With HSE06 ΔSCF on r²SCAN geometries, we obtain for a Zn atom (neighbours O at 1.91, 1.96, 1.99 and 2.24 Å; nearest metal Ga at 2.90 Å) in non-crystalline InGaZnO₄ (pristine, quenched model 2) (remark: not checked against measurements; a learned potential made the glass) an EB(Zn 2p) − ⟨EB(Zn 2p, defect-free film)⟩ of -0.06 eV.